Computed values

crystal	space group	system	theory	E(ε) − E(0) [meV/atom]	mean in-plane stress σ$_∥$ (positive = tensile) [GPa]
Al$_4$CoSc$_2$Ge$_2$	I4/mmm	biaxially strained by -3.6% in the (100) plane	PET-OMat-S (machine-learned potential)	31.91	-8.961
HfZr3Mo2Si4	Amm2	-2% biaxial strain in the (001) plane	HSE06	15.72	-7.680